DFT results

formula; symmetry; case; experiment; theory; remark; result
AsMnNSn; P3m1; -; -; PBEsol; -; "N(E) within ~0.2 eV of EF 0.451 states/eV per atom; average vF 2.909 10⁵ m/s; spin polarisation of the electronic states near the Fermi level -15.43 %; largest atomic spin magnetic moment 2.739 μ_B"
BiSe₂TaTe₂; -; 2D sheet; -; PBEsol; doubtful; N(E) within ~0.2 eV of EF 0.361 states/eV per atom
Ge₃Pt₄Si₃; P6̄m2; uniaxial strain ε = +2% along [112̄0]; -; PBEsol; -; N(E) within ~0.2 eV of EF 0.354 states/eV per atom
palladium (Pd); -; -; shear modulus 43 GPa (polycrystal), Young's modulus 112 GPa, C11 234.1 GPa, C12 173 GPa (fcc); vdW-DF-cx; -; "N(E) within ~0.2 eV of EF 2.156 states/eV per atom; average vF 2.858 10⁵ m/s; Voigt–Reuss–Hill shear modulus 49.17 GPa; isotropic Young's modulus in the Voigt–Reuss–Hill (VRH) scheme 136.2 GPa; C11 230.7 GPa; C12 180.2 GPa"
Al₂Ca; Fd3̄m; lattice parameters set to CaIr₂ values; -; rSCAN; -; N(E) within ~0.2 eV of EF 0.406 states/eV per atom
SrPbP; P-6m2; -; -; r2SCAN; -; "N(E) within ~0.2 eV of EF 0.269 states/eV per atom; average vF 7.432 10⁵ m/s"
MoReSTe₃; P3m1; -; -; r2SCAN; -; N(E) within ~0.2 eV of EF 0.510 states/eV per atom
L12 Pt₃Sn; Pm3̄m; under 2 GPa pressure; -; r2SCAN; -; "N(E) within ~0.2 eV of EF 0.271 states/eV per atom; average vF 3.234 10⁵ m/s"
tantalum (Ta); Im3̄m; -; -; r2SCAN; -; "N(E) within ~0.2 eV of EF 1.282 states/eV per atom; average vF 6.118 10⁵ m/s"
AlCCrTi; P3̄m1; ε_biax = +2% in the (0001) plane; -; WC; -; "N(E) within ~0.2 eV of EF 0.461 states/eV per atom; strain energy per atom 10.36 meV/atom; average in-plane normal stress (+ tensile, − compressive) 6.606 GPa"
CdHgSTe; P4/mmm; -; -; r²SCAN+SOC; -; N(E) within ~0.2 eV of EF 0.212 states/eV per atom
F₆WZn; R3̄; -; -; PBE; -; N(E) within ~0.2 eV of EF 1.624 states/eV per atom
Co₃GeSi₃W; R3; -; -; r2SCAN; -; N(E) within ~0.2 eV of EF 0.706 states/eV per atom
TaWNbP3; P3m1; -; -; r2SCAN; -; N(E) within ~0.2 eV of EF 0.340 states/eV per atom
Ga₄SrTi; P6/mmm; -; -; PBEsol; doubtful; N(E) within ~0.2 eV of EF 0.671 states/eV per atom
MoSe₄Ta; Cm; ε_biax = +2% in the (100) plane; -; r²SCAN+rVV10; -; N(E) within ~0.2 eV of EF 0.479 states/eV per atom
Al₃Co₂Sm; P6/mmm; -; -; PBEsol; doubtful: the run may have ended in a false, metastable or unconverged electronic or spin state; "N(E) within ~0.2 eV of EF 2.488 states/eV per atom; spin polarisation of the electronic states near the Fermi level 73.54 %"
MoN₂Zr; P6̄m2; -; -; r2SCAN; -; N(E) within ~0.2 eV of EF 0.447 states/eV per atom
AlGaTi₂; P4/mmm; uniaxial strain ε = +4.5% along [110]; -; LDA; -; "N(E) within ~0.2 eV of EF 0.866 states/eV per atom; average vF 3.378 10⁵ m/s"
Rh₃Ru₇; P6̄m2; -; -; r2SCAN; -; N(E) within ~0.2 eV of EF 0.977 states/eV per atom
Hf₄N₅Ti; C2/m; strained +4.5% in shear between [010] and [001]; -; LDA (VWN); -; N(E) within ~0.2 eV of EF 0.350 states/eV per atom
FePt₃; C2/m; -; FePt3 (Cu3Au type, Pm-3m): ordered moment 3.3 μB (for Fe, 0 K, saturation moment); PBEsol; -; "N(E) within ~0.2 eV of EF 1.075 states/eV per atom; average vF 3.465 10⁵ m/s; spin polarisation of the electronic states near the Fermi level -22.69 %; largest atomic spin magnetic moment 3.040 μ_B"
AlLa₂O₆Ru; P4/mmm; -; -; PBE; -; "N(E) within ~0.2 eV of EF 0.290 states/eV per atom; spin polarisation of the electronic states near the Fermi level -24.78 %; largest atomic spin magnetic moment 0.522 μ_B"
W3Mo2; Fmmm; -; -; WC; -; N(E) within ~0.2 eV of EF 0.545 states/eV per atom
CFLa₂; R3̄m; -; -; PBE; -; "N(E) within ~0.2 eV of EF 0.366 states/eV per atom; average vF 5.569 10⁵ m/s"
TaVS5; Pm; -; -; WC; -; N(E) within ~0.2 eV of EF 0.479 states/eV per atom
eta-AuSn₄; Ccce; ε_biax = -0.5% in the (001) plane; -; WC; -; N(E) within ~0.2 eV of EF 0.443 states/eV per atom
AlB2-type scandium diboride; -; -; -; PBE; -; "N(E) within ~0.2 eV of EF 0.309 states/eV per atom; average vF 5.966 10⁵ m/s"
AsGaSe₂Te; R3m; -; -; LDA; -; N(E) within ~0.2 eV of EF 0.183 states/eV per atom
BaCaPb2O6; P4/mmm; -; -; PBEsol; doubtful; N(E) within ~0.2 eV of EF 0.104 states/eV per atom
AlN₂Nb; P3̄m1; -; -; PBEsol; -; N(E) within ~0.2 eV of EF 0.261 states/eV per atom
N₂TaTi; P4/mmm; ε_biax = +2.4% in the (001) plane; -; LDA; -; "N(E) within ~0.2 eV of EF 0.437 states/eV per atom; average vF 8.387 10⁵ m/s; average in-plane normal stress (+ tensile, − compressive) 17.89 GPa"